DFT results

Zr3Rh2IrGa3 intermetallic (P-62m) by r2SCAN → Ga 4s orbital occupancy per atom 1.1, band center ε_4s − EF of occupied Ga states -7.00 eV, Ga 4p orbital occupancy per atom 2.3, band center ε_4p − EF of occupied Ga states -3.06 eV
Rh17S15 (Pm-3m) by r2SCAN → B0 174 GPa
Pd2CuGa intermetallic (P4/mmm) by r2SCAN → Ga 4p orbital occupancy per atom 2.1, band center ε_4p − EF of occupied Ga states -4.31 eV
CrRh2Ir intermetallic (P4/mmm) by r2SCAN → real permittivity ε′ at 633 nm -20, ε″(633 nm) 32
Na3AsSe4 (I-43m) by HSE06 → calculated minimum direct energy gap 1.43 eV, calculated Eg (with SOC) 1.38 eV
Ti8CO4 (P-4m2) by r2SCAN → real permittivity ε′ at 633 nm -6.9, ε″(633 nm) 22
Ti5TaN6 (C2/m) by r2SCAN → stiffness matrix element C11 549 GPa, stiffness matrix element C12 166 GPa, stiffness matrix element C13 195 GPa, stiffness matrix element C22 546 GPa, stiffness matrix element C23 196 GPa, stiffness matrix element C33 518 GPa
yttrium scandium uranium oxide (YScUO6) (P-31c) by r²SCAN shifted to the HSE06 gap → refractive index at 589 nm (E ⊥ c) 2.13, refractive index along the c axis at 589 nm 1.97